HI on the (321) surface of molybdenum precovered with 5.4 iodine atoms per nm², in-plane cell area 1.11 nm² by RPBE//rev-vdW-DF2 (remark: the same calculation in rev-vdW-DF2 missed its lab check on clean surfaces) => ΔE<sub>ads</sub> (negative for stable adsorption) 0.16 eV
AlH(CH3)2 adsorbed on Al-terminated RuAl(100) precovered with 1.9 dmbd per nm², 1.61 nm² cell, dmbd: 2,3-dimethylbutadiene by optB88-vdW//rev-vdW-DF2 (remark: the same calculation in rev-vdW-DF2 missed its lab check on clean surfaces) => ΔE<sub>ads</sub> (negative for stable adsorption) -1.80 eV
Si<sub>2</sub>H<sub>6</sub>/CoSi<sub>2</sub>(111) (Si-terminated) with 3.4 EtCp/nm² preadsorbed, in-plane cell area 1.49 nm² by optB88-vdW//rev-vdW-DF2 (remark: the same calculation in rev-vdW-DF2 missed its lab check on clean surfaces; the layer has a lower arrangement that the search missed) => ΔE<sub>ads</sub> (negative for stable adsorption) -0.51 eV
MeOH adsorbed on fluorinated rutile GeO2(110), with 5.6 terminal F and 5.6 bridging F per nm², coverage 0.93 per nm², intact by rev-vdW-DF2//r²SCAN+rVV10 (remark: not checked against measurements; the gap nearly closes, so it's sensitive to the cell and method; depends on the slab's thickness) => binding energy to the surface (negative if bound) -0.39 eV
PF<sub>3</sub> surface species on a Mo<sub>5</sub>Si<sub>3</sub>(110) slab with silicon termination by r²SCAN+rVV10//rev-vdW-DF2 (remark: the same calculation in rev-vdW-DF2 missed its lab check) => ΔE<sub>ads</sub> (negative for stable adsorption) -1.50 eV, E<sub>f</sub> [HF(g)/PH<sub>3</sub>(g)/H<sub>2</sub>(g) reference] -2.90 eV
CHF<sub>3</sub> on Si(111) terminated by one Cl atom per surface Si atom, intact molecule, surface coverage 0.87 nm^-2 by rev-vdW-DF2//r²SCAN+rVV10 (remark: not checked against measurements) => binding energy to the surface (negative if bound) -0.13 eV
CoCp(CO)2 adsorbed on α-cristobalite SiO2(101) with 4.9 Si-CH3 per nm², intact molecule, surface coverage 0.61 nm^-2 by RPBE-D3//r²SCAN+rVV10 (remark: not checked against measurements) => binding energy to the surface (negative if bound) -0.48 eV
hexafluorobutadiene adsorbed on bare β-Si3N4(0001), intact molecule, surface coverage 0.67 nm^-2 by r²SCAN+rVV10 (remark: not checked against measurements; the surface is metastable, as it has a lower form; at best metastable, as a reacted form is lower in r2SCAN+rVV10) => binding energy to the surface (negative if bound) -3.08 eV
OH/fluorinated anatase-TiO<sub>2</sub>(001), 4.7 nm⁻² terminal F, intact molecule, surface coverage 0.78 nm^-2 by r²SCAN+rVV10 (remark: not checked against measurements; the real surface's reconstruction is left out) => binding energy to the surface (negative if bound) -1.06 eV
AlH(CH<sub>3</sub>)Cl on η2-CuAl(001) with mixed Al/Cu termination (cell axes ordered b < c < a) by RPBE//rev-vdW-DF2 (remark: the same calculation in rev-vdW-DF2 missed its lab check) => ΔE<sub>ads</sub> (negative for stable adsorption) -1.37 eV, energy of formation from Al(s), CH<sub>4</sub>(g), HCl(g) and H<sub>2</sub>(g) -1.36 eV
C<sub>2</sub>H<sub>6</sub>/GaN(0001) with OH and H<sub>2</sub>O on the top-layer Ga atoms in a 3:1 ratio, intact molecule, surface coverage 0.95 nm^-2 by r²SCAN+rVV10 (remark: not checked against measurements; the slab has an unscreened polarization field; the surface is metastable, as it has a lower form) => binding energy to the surface (negative if bound) -0.23 eV
Al(N(CH3)2)3 adsorbed on Al/Sc-terminated Al3Sc(111) precovered with 2.0 acac per nm², 2.03 nm² cell, acac: acetylacetonate by RPBE//rev-vdW-DF2 (remark: the same calculation in rev-vdW-DF2 missed its lab check on clean surfaces; the layer rearranges into a higher form than its reference, and a lower one may exist) => ΔE<sub>ads</sub> (negative for stable adsorption) 0.42 eV, change in adsorbate binding energy from the clean surface (positive = weakened, negative = strengthened) 0.74 eV
B<sub>2</sub>H<sub>6</sub> on clean Cu(100), intact molecule, surface coverage 0.99 nm^-2 by r²SCAN+rVV10 (remark: this method missed its lab check) => binding energy to the surface (negative if bound) -0.44 eV
CF<sub>2</sub> adsorbed on the clean GaP(110) surface, intact molecule, surface coverage 0.80 nm^-2 by HSE06-D3//r²SCAN+rVV10 (remark: the same calculation in r2SCAN+rVV10 missed its lab check; a bond of the surface opens) => binding energy to the surface (negative if bound) -1.31 eV
SiCl<sub>4</sub> on Ni-terminated δ-Ni<sub>2</sub>Si(100) (b < a < c setting) with 2.9 CH<sub>2</sub>CHCH<sub>2</sub> nm⁻² preadsorbed, in-plane cell area 1.05 nm² by RPBE//rev-vdW-DF2 (remark: the same calculation in rev-vdW-DF2 missed its lab check on clean surfaces) => ΔE<sub>ads</sub> (negative for stable adsorption) 0.31 eV
Rh(CH<sub>2</sub>CHCH<sub>2</sub>)(CO)<sub>2</sub> adsorbed on the Rh(111) surface precovered with 7.9 × 10^14 CO/cm², in-plane cell area 1.01 nm² by r²SCAN+rVV10//rev-vdW-DF2 (remark: the same calculation in rev-vdW-DF2 missed its lab check on clean surfaces; the slab's lower magnetic state isn't used) => ΔE<sub>ads</sub> (negative for stable adsorption) -2.83 eV, change in adsorbate binding energy from the clean surface (positive = weakened, negative = strengthened) 0.96 eV
GaMe3 adsorbed on bare monoclinic ZrO2(001), intact molecule, surface coverage 0.93 nm^-2 by r²SCAN+rVV10 (remark: not checked against measurements; the surface is metastable, as it has a lower form) => binding energy to the surface (negative if bound) -1.61 eV
CO adsorbed on Ir(211) precovered with 7.3 CO per nm², 1.09 nm² cell by rev-vdW-DF2 (remark: this method missed its lab check on clean surfaces; the layer rearranges into a higher form than its reference, and a lower one may exist; the layer has a lower arrangement that the search missed) => ΔE<sub>ads</sub> (negative for stable adsorption) -2.06 eV, change in adsorbate binding energy from the clean surface (positive = weakened, negative = strengthened) 0.40 eV
NH<sub>3</sub> adsorbed on Ru(10-15) precovered with 1.2 chd per nm², 1.69 nm² cell, chd: 1,3-cyclohexadiene by optB88-vdW//rev-vdW-DF2 (remark: the same calculation in rev-vdW-DF2 missed its lab check on clean surfaces) => ΔE<sub>ads</sub> (negative for stable adsorption) -1.09 eV
MgCp2 adsorbed on 4H-SiC(0001), with one H on each top Si atom, intact molecule, surface coverage 1.02 nm^-2 by rev-vdW-DF2//r²SCAN+rVV10 (remark: not checked against measurements) => binding energy to the surface (negative if bound) -0.35 eV
CH<sub>3</sub> adsorbed on silicon-terminated PtSi(011) (lattice axes b < a < c) with a precoverage of 17.7 Pt per nm², in-plane cell area 1.58 nm² by RPBE//rev-vdW-DF2 (remark: the same calculation in rev-vdW-DF2 missed its lab check on clean surfaces) => ΔE<sub>ads</sub> (negative for stable adsorption) -1.72 eV, change in adsorbate binding energy from the clean surface (positive = weakened, negative = strengthened) 0.93 eV
SiH<sub>2</sub>Cl<sub>2</sub> on Ge(110) terminated by one H atom per surface Ge atom, intact molecule, surface coverage 0.74 nm^-2 by rev-vdW-DF2//r²SCAN+rVV10 (remark: not checked against measurements) => binding energy to the surface (negative if bound) -0.25 eV
W(NtBu)2(NMe2)2 adsorbed on bare AlN(10-10), coverage 0.59 per nm², intact by r²SCAN+rVV10 (remark: not checked against measurements; at best metastable, as a reacted form is lower in r2SCAN+rVV10) => binding energy to the surface (negative if bound) -4.84 eV
NF<sub>3</sub> adsorbed on fluorinated bixbyite In<sub>2</sub>O<sub>3</sub>(111) with 3.4 bridging F per nm², intact molecule, surface coverage 0.56 nm^-2 by r²SCAN+rVV10 (remark: not checked against measurements; at best metastable, as a reacted form is lower in r2SCAN+rVV10) => binding energy to the surface (negative if bound) -0.44 eV